Calculations on the palladium gold antimonide Pd15AuSb4 [#123] with r2SCAN meta-GGA yield a total magnetic moment per atom of 0.0 μ_B/atom.

With r2SCAN+rVV10, we obtain for the gadolinium gold telluride GdAuTe2 [#156] a total magnetic moment per atom of 0.0 μ_B/atom.

Calculations on intermetallic Au2CdIn2 [#194] with r2SCAN meta-GGA yield a total magnetic moment per atom of 0.0 μ_B/atom.

Calculations on intermetallic Cu3Au2 [#83] with r2SCAN meta-GGA yield a total magnetic moment per atom of 0.0 μ_B/atom.

With r2SCAN+rVV10, we obtain for the potassium platinum carbide K2PtC2 [#164] a total magnetic moment per atom of 0.0 μ_B/atom.

With r2SCAN meta-GGA, we obtain for Zr6P2N [#12] a total magnetic moment per atom of 0.0 μ_B/atom.

With rev-vdW-DF2, we obtain for the calcium tin bromide CaSnBr4 [#12] a total magnetic moment per atom of 0.0 μ_B/atom.

With r2SCAN+rVV10, we obtain for MnGeI4 [#12] a total magnetic moment per atom of 0.0 μ_B/atom.

With r2SCAN meta-GGA, we obtain for the strontium calcium tungsten oxide Sr2CaWO6 [#59] a total magnetic moment per atom of 0.0 μ_B/atom.

Calculations on intermetallic Cu2Ag3Al [#189] with r2SCAN meta-GGA yield a total magnetic moment per atom of 0.0 μ_B/atom.

With r2SCAN meta-GGA, we obtain for RbAsO2 (rubidium metaarsenite) [#57] a total magnetic moment per atom of 0.0 μ_B/atom.

Calculations on Ti7ReCo16Ge8 [Fm-3m] with r2SCAN meta-GGA yield a total magnetic moment per atom of 0.6 μ_B/atom.

Calculations on the tungsten molybdenum selenide WMo3Se8 [#187] with r2SCAN+rVV10 yield a total magnetic moment per atom of 0.0 μ_B/atom.

Calculations on NaK2BP2 [#12] with r2SCAN meta-GGA yield a total magnetic moment per atom of 0.0 μ_B/atom.

With r2SCAN meta-GGA, we obtain for the lanthanum copper germanide La3CuGe3 [#44] a total magnetic moment per atom of 0.0 μ_B/atom.

With r2SCAN meta-GGA, we obtain for intermetallic LiNb18Ga11 [#5] a total magnetic moment per atom of 0.0 μ_B/atom.

Calculations on YSi2 (yttrium disilicide) [#191] with DFT (PBEsol) yield a total magnetic moment per atom of 0.0 μ_B/atom.

Calculations on LaSbS3 [#14] with r2SCAN meta-GGA yield a total magnetic moment per atom of 0.0 μ_B/atom.

Calculations on Ag2ZnSiSeS3 [Cm] with r2SCAN+rVV10 yield a total magnetic moment per atom of 0.0 μ_B/atom.

With r2SCAN+rVV10, we obtain for Co5B2P [#140] a total magnetic moment per atom of 0.7 μ_B/atom.

Calculations on L10 ZnPd with r2SCAN+rVV10 yield a total magnetic moment per atom of 0.0 μ_B/atom.

Calculations on the gallium niobium oxide GaNbO3 [#12] with r2SCAN meta-GGA yield a total magnetic moment per atom of 0.0 μ_B/atom.

Calculations on MoOF3 (molybdenum oxytrifluoride) [#44] with HSE06+D3 yield a total magnetic moment per atom of 0.0 μ_B/atom.

Calculations on Tl2Zr(BO3)2 [R-3m] with r2SCAN+rVV10 yield a total magnetic moment per atom of 0.0 μ_B/atom.

Calculations on the beryllium indium selenide BeIn2Se4 [#121] with r2SCAN+rVV10 yield a total magnetic moment per atom of 0.0 μ_B/atom.

With r2SCAN meta-GGA, we obtain for CaNH (calcium imide) [#107] a total magnetic moment per atom of 0.0 μ_B/atom.

With HSEsol, we obtain for stannite HgCu2GeTe4 a total magnetic moment per atom of 0.0 μ_B/atom.

With HSE06 hybrid DFT, we obtain for Al7BiAg16B8O32 [#82] a total magnetic moment per atom of 0.0 μ_B/atom.

Calculations on the calcium cadmium oxide CaCd3O4 [#65] with r2SCAN meta-GGA yield a total magnetic moment per atom of 0.0 μ_B/atom.

With HSE06 hybrid DFT, we obtain for the lanthanum zinc nickel oxide La2ZnNiO6 [#148] a total magnetic moment per atom of 0.0 μ_B/atom.

Calculations on intermetallic Y2Zn3 [#63] with r2SCAN meta-GGA (remark: the magnetic order is undecided) yield a total magnetic moment per atom of 0.1 μ_B/atom.

With r2SCAN+rVV10, we obtain for Bi4As3Te [#6] a total magnetic moment per atom of 0.0 μ_B/atom.